Calculations on sigma-5 (310)[001] symmetric tilt grain boundary in fcc Ir with Al impurity (replacing iridium 0.6 Å from the grain-boundary plane, one solute atom for every 0.94 nm²) with r²SCAN (remark: this method missed its lab check) yield a solute segregation energy, referenced to a substitutional site in bulk Ir (negative values favour segregation) of 0.14 eV.